r²SCAN run on (11-20)-oriented MoTa7 surface [R-3m, no. 166], 9.2 Å thick film finished: DOS within ~0.2 eV of EF = 1.075 states/eV per atom
vdW-DF2 run on In2Co, slab model of the (101) surface, about 8 Å thick, with nickel in place of the outermost cobalt (remark: doubtful) finished: DOS within ~0.2 eV of EF = 0.717 states/eV per atom
HSE06 run on (101)-oriented Mo5W4Ta surface [P4/mmm, no. 123], 6.2 Å thick film (remark: doubtful) finished: DOS within ~0.2 eV of EF = 0.566 states/eV per atom
HISS run on Co4Ni5 [I4/mmm], (001) surface, 5.2 Å film (remark: doubtful: the run may have ended in a false, metastable or unconverged electronic or spin state) finished: DOS within ~0.2 eV of EF = 0.179 states/eV per atom, spin polarisation near the Fermi level = 45.98 %, maximum local spin moment = 2.365 Bohr magnetons
GGA-PBEsol run on MnV2Ti [Immm, no. 71] finished: DOS within ~0.2 eV of EF = 1.036 states/eV per atom, average Fermi velocity = 3.056 10⁵ m/s, G_VRH = 54.04 GPa, Young's modulus (Voigt–Reuss–Hill average) = 148.5 GPa, isotropic Poisson ratio (VRH) = 0.374, polycrystalline longitudinal sound velocity = 6.366 km/s
GGA-PBEsol run on (10-10)-oriented RhScAs surface [P-62m, no. 189], 11.4 Å thick film finished: DOS within ~0.2 eV of EF = 0.677 states/eV per atom
GGA-PBEsol run on (110)-oriented In4Sr3Ge2 surface [C2/m, no. 12], 8.6 Å thick film finished: DOS within ~0.2 eV of EF = 0.424 states/eV per atom
LDA run on (100)-oriented Al2BaGe2 surface [I4/mmm, no. 139], 8.5 Å thick film (remark: doubtful) finished: DOS within ~0.2 eV of EF = 0.467 states/eV per atom
MGGAC run on (100)-oriented RhFe5 surface [C2/m, no. 12], 17.2 Å thick film finished: DOS within ~0.2 eV of EF = 0.520 states/eV per atom, spin polarisation near the Fermi level = -54.88 %, maximum local spin moment = 3.260 Bohr magnetons
v2-sregTM run on (10-10)-oriented PtPdSb2 surface [P-3m1, no. 164], 14.3 Å thick film finished: DOS within ~0.2 eV of EF = 0.401 states/eV per atom
r²SCAN run on (110)-oriented Cu2NiFe surface [P4mm, no. 99], 5.3 Å thick film finished: DOS within ~0.2 eV of EF = 0.646 states/eV per atom, spin polarisation near the Fermi level = -46.65 %, maximum local spin moment = 3.228 Bohr magnetons
GGA-PBEsol run on (010)-oriented Pd3PtMg2 surface [Cmmm, no. 65], 18.2 Å thick film finished: DOS within ~0.2 eV of EF = 0.547 states/eV per atom
HSE03 run on (010)-oriented AlAg4Au surface [Cmmm, no. 65], 12.5 Å thick film finished: DOS within ~0.2 eV of EF = 0.270 states/eV per atom
GGA-PBEsol run on (101)-oriented ZnCu2CaBa2O6 surface [P4/mmm, no. 123], 7.3 Å thick film finished: DOS within ~0.2 eV of EF = 0.446 states/eV per atom
PBEsol+SOC run on PuSb [Fm-3m], (001) surface, 12.3 Å film finished: DOS within ~0.2 eV of EF = 3.631 states/eV per atom, maximum local spin moment = 4.702 Bohr magnetons, maximum absolute site-resolved orbital moment m_orb = 3.033 Bohr magnetons
r²SCAN run on (101)-oriented Co2BaN2 surface [I4/mcm, no. 140], 7.5 Å thick film finished: DOS within ~0.2 eV of EF = 0.453 states/eV per atom
GGA-PBEsol run on (10-10)-oriented AlGa3Ag surface [P63mc, no. 186], 10.2 Å thick film (remark: doubtful) finished: DOS within ~0.2 eV of EF = 0.352 states/eV per atom
AM05 run on (11-20)-oriented In2Mg2Ca2Ba surface [R-3m, no. 166], 5.1 Å thick film finished: DOS within ~0.2 eV of EF = 1.030 states/eV per atom
GGA-PBEsol run on (11-20)-oriented AgPtRu2 surface [R3m, no. 160], 4.1 Å thick film finished: DOS within ~0.2 eV of EF = 1.396 states/eV per atom
GGA-PBEsol run on (110)-oriented bcc Fe surface [Im-3m, no. 229], 9.9 Å thick film finished: DOS within ~0.2 eV of EF = 1.145 states/eV per atom, spin polarisation near the Fermi level = 22.03 %, maximum local spin moment = 2.422 Bohr magnetons, magnetocrystalline anisotropy energy (positive for an easy axis) = 0.098 meV atom⁻¹, areal magnetocrystalline anisotropy energy density of the film (easy axis positive) = 1.435 mJ/m², atomic orbital magnetic moment (most magnetic element) = 0.046 Bohr magnetons
GGA-PBEsol run on (001)-oriented AlGa2Sr surface [Pnma, no. 62], 11.4 Å thick film (remark: doubtful) finished: DOS within ~0.2 eV of EF = 0.422 states/eV per atom
r²SCAN run on Mg2PdBi [P4/mmm], (110) surface, 7.0 Å film finished: DOS within ~0.2 eV of EF = 0.262 states/eV per atom
HSE06 run on (001)-oriented Pd2Ca5 surface [C2/c, no. 15], 3.8 Å thick film finished: DOS within ~0.2 eV of EF = 0.439 states/eV per atom
optB86b-vdW+U run on EuNiSi2 [Cmcm], (001) surface, 8.0 Å film (remark: not the ground state) finished: DOS within ~0.2 eV of EF = 0.585 states/eV per atom, spin polarisation near the Fermi level = -0.78 %, maximum local spin moment = 6.728 Bohr magnetons
GGA-PBEsol run on (100)-oriented SnCuCa surface [P4/nmm, no. 129], 11.1 Å thick film finished: DOS within ~0.2 eV of EF = 0.392 states/eV per atom
BEEF-vdW run on Zr2Ta3Ge4 [P21/c], (010) surface, 6.9 Å film finished: DOS within ~0.2 eV of EF = 0.712 states/eV per atom
TM run on Mo8V [I4/mmm, no. 139] finished: DOS within ~0.2 eV of EF = 0.550 states/eV per atom
HSE06 run on MoW5 [C2/m, no. 12] finished: DOS within ~0.2 eV of EF = 0.341 states/eV per atom
HSE06 run on AgAl3 [P4/nmm], (100) surface, 7.2 Å film (remark: doubtful) finished: DOS within ~0.2 eV of EF = 0.337 states/eV per atom
HSE06 run on (11-20)-oriented CuRh3 surface [R-3m, no. 166], 13.3 Å thick film finished: DOS within ~0.2 eV of EF = 0.859 states/eV per atom
r²SCAN run on (001)-oriented Cu5Co2 surface [C2/m, no. 12], 7.6 Å thick film finished: DOS within ~0.2 eV of EF = 0.549 states/eV per atom, spin polarisation near the Fermi level = -44.87 %, maximum local spin moment = 2.062 Bohr magnetons
GGA-PBEsol run on (110)-oriented InHfSc2 surface [P4/mmm, no. 123], 9.2 Å thick film finished: DOS within ~0.2 eV of EF = 1.104 states/eV per atom